DFT results

* BCl2I···AlClI2 product complex formed by gas-phase ligand exchange between BCl3 and AlI3, calculated as a singlet: ωB97X-D3(BJ) entropy relative to the separated reactants at 298 K and 1 bar -144.1 J/(mol K), Σq_Hirshfeld (atoms of reactant 1) -0.10 e
* pre-reactive complex for the protonolysis reaction MoCl4 + N2H4 → Mo(NH2NH)Cl3 + HCl in the gas phase, 2S+1 = 3: ωB97X-D3(BJ) entropy relative to the separated reactants at 298 K and 1 bar -157.3 J/(mol K), Σq_Hirshfeld (atoms of reactant 1) -0.21 e, spin density summed over the first reactant's atoms 1.97
* the reactant complex of the gas-phase reaction HfCl4 + SiF(OH)(OSiH3)2 → Hf(OSiF(OSiH3)2)Cl3 + HCl, singlet; second reactant: a molecular model of a silanol beside a fluoride; surface modeled: silica: ωB97X-D3(BJ) entropy relative to the separated reactants at 298 K and 1 bar -191.7 J/(mol K), Σq_Hirshfeld (atoms of reactant 1) -0.11 e
* the product complex of the gas-phase ligand exchange WOCl4 + Al(C2H5)3 → WO(C2H5)Cl3 + Al(C2H5)2Cl, singlet: ωB97X-D3(BJ) entropy relative to the separated reactants at 298 K and 1 bar -192.7 J/(mol K), additional inter-reactant Cl–Al bond distance 2.31 Å, MBO of the extra Cl–Al bond between the two reactants 0.58, Σq_Hirshfeld (atoms of reactant 1) -0.01 e